Compound	Space group	Case	Theory	Remark	Calculated energy band gap [eV]
C$_{7}$H$_{8}$O$_{2}$Te	P-1	pressure: 1 GPa	HISS+SOC	-	2.90
TiSn$_{3}$S$_{7}$Se	R3m	under uniaxial strain of +2% in the [0001] direction	B1WC	doubtful: the k-points may have missed a band edge, or a crossing of bands	1.34